First-principles data

Compound	Theory	Remark	Result
interface between a-PTaO₅ and 4H-SiC	r²SCAN with hybrid band edges	a learned potential made the glass	valence-band offset ΔEv (hole barrier) 1.796 eV
largely disordered HfNi on amorphous HfO2 with 4.5 O/nm² between them	r²SCAN with HSE06 band edges	a learned potential made the glass; doubtful	hole injection barrier 4.334 eV
Au₃Zn/a-HfO₂	r²SCAN with HSE06 band edges	a learned potential made the glass; doubtful	hole injection barrier 3.444 eV
crystalline Zr3TiN4 on amorphous HfO2 with 7 O/nm² between them	r²SCAN with HSE06 band edges	a learned potential made the glass; doubtful	hole injection barrier 3.504 eV